Computed values

DFT-PBEsol predicts that C1 V1 [P6$_{3}$/mmc, hexagonal] (starting from the wurtzite structure) has a density of states within about 0.2 eV of the Fermi level of 0.673 states/eV per atom, a mean Fermi velocity of 3.666 10⁵ m/s and an energy relative to the Cmcm structure of -266.8 meV/atom.
DFT (r2SCAN) predicts that Bi1 Cd1 Sb1 Zn2 [P-3m1, trigonal] has a density of states within about 0.2 eV of the Fermi level of 0.284 states/eV per atom.
DFT (LDA) gives Co3 Hf2 Y1 [P4/mmm, tetragonal] (remark: doubtful) a density of states within about 0.2 eV of the Fermi level of 1.031 states/eV per atom and a largest spin moment on one atom of 0.000 μB.
r2SCAN+D3(BJ) gives Mo1 S4 Ta2 Te2 [P3m1, trigonal] a density of states within about 0.2 eV of the Fermi level of 0.703 states/eV per atom.
hybrid DFT (HSE06) predicts that Co1 In1 Ni1 Sb1 [Pmma, orthorhombic] (+3% biaxial strain in (100), no Poisson relaxation) (remark: doubtful: the cells may be in different spin or electronic states, so their differences needn't come from the stated change) has a density of states within about 0.2 eV of the Fermi level of 0.344 states/eV per atom, a spin polarisation near the Fermi level of 14.08 % and a largest spin moment on one atom of 1.816 μB.
DFT (r2SCAN) gives ordered Ge$_{0.9}$Sn$_{0.1}$ [I-4, tetragonal] (+0.8% equibiaxial strain in (001)) a density of states within about 0.2 eV of the Fermi level of 0.005 states/eV per atom, an energy relative to the unstrained cell of 0.970 meV/atom and a mean in-plane stress, positive in tension of 0.966 GPa.
vdW-DF-cx predicts that Ge2 Si1 Ta2 Ti3 Zr1 [Amm2, orthorhombic] has a density of states within about 0.2 eV of the Fermi level of 0.351 states/eV per atom.
DFT (LDA) gives Au1 Na1 Te2 [C2/m, monoclinic] a density of states within about 0.2 eV of the Fermi level of 0.186 states/eV per atom and a mean Fermi velocity of 8.105 10⁵ m/s.